Simulation summary

## CdMgO₂ [R3̄m]
HSE06 hybrid DFT results
greater of the two carriers' density-of-states masses in HSE06: 9.53 mₑ